DFT results

TiAlB$_4$ (P6/mmm), +3% biaxial strain in the (11-20) plane; PBEsol+DMFT; largest long-lived d-shell local moment in the paramagnetic state: 0.082 Bohr magnetons; instantaneous d-shell moment (maximum over sites): 1.555 Bohr magnetons; mass enhancement m*/m: 1.072
Hf2GeSiO8 (I-4); SCAN (remark: doubtful); hole conductivity effective mass (directional harmonic mean): 1.481 m₀
Cs6OSe2 (P-3m1); mBEEF; atomic volume: 40.7 Å³ per atom
A15 V$_3$Pd (Pm$\bar{3}$n), +2.4% shear strain between [110] and [001]; hybrid DFT (HSE06); electronic DOS in a window of about ±0.2 eV centered on the Fermi energy: 1.125 states/eV per atom; elastic strain energy: 1.877 meV atom⁻¹; tangential stress: 1.860 GPa
V$_{15}$Cr (Cmmm); DFT (r2SCAN); electronic DOS in a window of about ±0.4 eV centered on the Fermi energy: 1.508 states/eV per atom
FeRh$_2$In$_3$ (P4/mmm); optB86b-vdW (remark: not the ground state); electronic DOS in a window of about ±0.2 eV centered on the Fermi energy: 0.704 states/eV per atom; electron spin polarization in an energy window around E$_F$: -40.90 %; highest spin magnetic moment among all atomic sites: 2.193 Bohr magnetons
Sc$_2$RhCoGa$_4$ (Amm2); DFT (r2SCAN); electronic DOS in a window of about ±0.2 eV centered on the Fermi energy: 0.654 states/eV per atom
CsIrS2 (P6_3/mmc, hexagonal); BEEF-vdW; atomic volume: 23.1 Å³ per atom